Simulation summary

We ran DFT-HSE06 on the vacancy–vacancy complex (VAl–VO) in theta-aluminum oxide (charge -2, spin 1/2, on the Al site with 4 O at a mean 1.77 Å and the O site with 3 Al at a mean 1.83 Å, about Cs symmetry, nucleus: Al with 4 O at 1.75 to 1.81 Å, 3.29 Å from the atom with the most spin) (remark: the isotropic part lacks core polarization) and found that its smallest-magnitude principal value of the ²⁷Al hyperfine tensor is 23.3 MHz, its aluminum-27 A-tensor principal value ranked second by magnitude is 23.6 MHz and its largest-magnitude principal component of A(²⁷Al) is 27.7 MHz.
When the O–vacancy complex (ON–VN) in wurtzite aluminum nitride (charge +1, spin 1/2, about Cs symmetry, nucleus: Al with 3 N at 1.87 to 1.90 Å, 3.1 Å from the atom with the most spin, mean of 2 alike) is calculated with DFT-HSE06 (remark: the isotropic part lacks core polarization), the smallest-magnitude principal value of the ²⁷Al hyperfine tensor is 134 MHz, the aluminum-27 A-tensor principal value ranked second by magnitude is 135 MHz and the largest-magnitude principal component of A(²⁷Al) is 172 MHz.